Calculations on the Fe(CO)(NO)⁺ + NO⁻ channel in the electron-impact ion-pair dissociation of gas-phase Fe(CO)(NO)₂ with PBE0-D3(BJ)//ωB97X-D3(BJ) (remark: not checked against measurements; a ground state's spin is unsure) yield a thermochemical threshold energy at 0 K of 9.15 eV. Calculations on polar Pca2₁ Hf₀.₅Zr₀.₅O₂ containing Al on 6.25% of cation sites together with compensating O-site vacancies on 1.56% of O sites ((111) thin film, in-plane biaxial strain 0%, one Hf₁₅Zr₁₅Al₂O₆₃ quasirandom supercell, homogeneous ferroelectric switching along the Pbcm path in which O²⁻ penetrates the cation planes) with HSE06 on r2SCAN+rVV10 geometries (remark: not checked against measurements) yield a switching barrier of 172.4 meV per formula unit.